Computed values

We ran r2SCAN+rVV10 on a film of Cu₃VSe₄(100) on BeSe(100) and found that its interface separation energy is 0.43 J/m^2.

When a film of IrGe₄(0001) on Hf₂N₂S(0001) is calculated with r2SCAN+rVV10 (remark: this method failed a lab check: work of separation), the interface separation energy is 1.51 J/m^2.

When a film of NbP(001) on Cs₂TeBr₆(100) is calculated with r2SCAN+rVV10 (remark: this method failed a lab check: work of separation), the interface separation energy is 0.22 J/m^2.

We ran r2SCAN+rVV10 on a film of Ni(100) on Bi₂SiO₅(100) (remark: this method failed a lab check: work of separation) and found that its interface separation energy is 2.02 J/m^2.